DFT results

MnGeO4 in Cmmm by DFT-PBE (remark: not the ground state) → volume per atom 9.7 Å³/atom
zinc silicon nitride (ZnSiN2) in R3m by PET-OMat-S (machine-learned potential) → volume per atom 10.8 Å³/atom
VTiHf2O8 in P2 by MACE-MPA-0 (machine-learned potential) → volume per atom 12.9 Å³/atom
HfGeSi in F222 by DFT-PBE → volume per atom 17.2 Å³/atom
Mg3Zr2O7 in Cmc21 by SevenNet-0 (machine-learned potential) → volume per atom 11.7 Å³/atom
Ni2GeSi in Pmc21 by MACE-MPA-0 (machine-learned potential) → volume per atom 12.9 Å³/atom
spinel In2MnO4, (001) in-plane biaxial strain of +1.5% by PET-OMat-S (machine-learned potential) → volume per atom 14.0 Å³/atom
TaWMo2Se8 in Pmm2, +2.25% biaxial strain in the (010) plane by GFN1-xTB (tight binding) → volume per atom 19.9 Å³/atom